We ran r2SCAN+U on monoclinic K2BiNi3O8 [No. 14] (remark: the magnetic order is undecided) and found that its magnetic moment is 0.21 Bohr magnetons per atom.
When trigonal ScGa2RhO6 [No. 164] is calculated with r²SCAN, the magnetic moment is 0.00 Bohr magnetons per atom.
We ran r2SCAN+rVV10 on NaLi2YP2 [P-3m1] and found that its magnetic moment is 0.00 Bohr magnetons per atom.
When trigonal Fr2CsH3 [No. 164] is calculated with r²SCAN, the magnetic moment is 0.00 Bohr magnetons per atom.
We ran r²SCAN on tetragonal Mo4TcSiB2 [No. 140] and found that its magnetic moment is 0.00 Bohr magnetons per atom.
When monoclinic Mg2InO(OH)3 [No. 11] is calculated with HSEsol, the magnetic moment is 0.00 Bohr magnetons per atom.
We ran optB88-vdW on Tl3GeTe3 [R-3] and found that its magnetic moment is 0.00 Bohr magnetons per atom.
When cubic In7Te [No. 225] is calculated with r²SCAN, the magnetic moment is 0.00 Bohr magnetons per atom.